Simulation summary

Within GGA-PBEsol, Sn2Si6CGe7 (space group P3m1) is found to have a formation energy of 0.24 eV per atom.

HfGeO4 (hafnium germanate) (space group P2_1/m) was studied in GGA-PBE, where its formation energy equals -2.49 eV per atom.

Within rSCAN, SnWS4 (space group P3m1) (remark: doubtful: it includes the strain energy of another functional's geometry) is found to have a formation energy of -0.45 eV per atom.

Within GGA-PBEsol, TiTaO4 (space group Cmc21) (remark: doubtful: it includes the strain energy of another functional's geometry) is found to have a formation energy of -2.73 eV per atom.

In the lab, NaHF2 (R-3m) shows a formation enthalpy of -216.6 kcal/mol (298 K). Within GGA-PBE, NaHF2 (sodium hydrogen difluoride) (space group R-3m) is found to have a formation energy of -2.25 eV per atom.

CdPbSe2 (space group R-3m) was studied in revPBE, where its formation energy equals -0.56 eV per atom.

Ni3Si5As (space group P3m1) was studied in r²SCAN (remark: doubtful: it includes the strain energy of another functional's geometry), where its formation energy equals -0.26 eV per atom.

Within PBE+U, Cu3Mn4TmO12 (space group Im-3) is found to have a formation energy of -1.84 eV per atom.